Calculated properties

crystal, system, functional, remark, result
"OH- and NH-covered beta-phase Si3N4(0001) (6.0 and 6.0 per nm², respectively)", "N atom (in C8H25N4Zr; bonded to 2 C and Zr; accepting an H bond from O; one of 3 alike) of reacted Zr(NMe2)4 (turned into C8H25N4Zr (with H from the slab, on O)), θ = 0.67 nm⁻²", PBEsol ΔSCF on r2SCAN+rVV10 geometries, "its lab check passed, but had no case like this; the surface is metastable, as it has a lower form; other products may be lower", "core-level N 1s binding energy (from the vacuum level of the adsorbate-free surface, calibrated to one measured line) 403.50 eV; core-level N 1s binding-energy shift (relative to the substrate's own line) 0.59 eV"
bare GaN(10-10), "surface N atom (bonded to 3 Ga, and to Al of the adsorbate; 0.1 Å above the adsorbate-free surface's top heavy atom; one of 2 alike) beside reacted AlMe3 (split into CH3Al (on Ga and N) and 2 × CH3 (on Ga)), coverage 1.01 per nm²", HSE06 ΔSCF on r2SCAN+rVV10 geometries, "its lab check passed, but had no case like this; other products may be lower", "core-level N 1s binding energy (from the vacuum level of the adsorbate-free surface, calibrated to one measured line) 401.67 eV; core-level N 1s binding-energy shift (relative to the substrate's own line) -0.12 eV"
bare AlN(10-10), "surface N atom (bonded to 3 Al, and to C of the adsorbate; 0.1 Å below the adsorbate-free surface's top heavy atom) beside intact adsorbed CoCp(CO)2, coverage 1.08 per nm²", PBEsol ΔSCF on r2SCAN+rVV10 geometries, "its lab check passed, but had no case like this", "core-level N 1s binding energy (from the vacuum level of the adsorbate-free surface, calibrated to one measured line) 402.69 eV; core-level N 1s binding-energy shift (relative to the substrate's own line) 1.34 eV"
Si0.5Ge0.5(100)-(2×1) slab whose dimer atoms each carry one H, "N atom (bonded to H, and to Si of the surface) of intact adsorbed NH, θ = 0.82 nm⁻²", PBEsol ΔSCF on r2SCAN+rVV10 geometries, "one random arrangement of the alloy; at best metastable, as a reacted form is lower; a bond of the surface opens", "core-level N 1s binding energy (from the vacuum level of the adsorbate-free surface, calibrated to one measured line) 400.68 eV"